| Compound | Space group | Theory | Volume V from ML-potential-only geometry optimization [Å³ per atom] | Formation energy ΔEf predicted by a machine-learned interatomic potential (MLIP) for its own relaxed structure [eV atom⁻¹] | MLIP E_hull (MLIP-relaxed structure) [meV/atom] |
|---|---|---|---|---|---|
| HfPbB | Cmcm, no. 63 | a learned potential, which relaxed it where DFT didn't | 18.18 | -0.463 | 147 |
| Ba2InN | C2/m | a learned potential, which relaxed it where DFT didn't | 31.24 | -0.438 | 106 |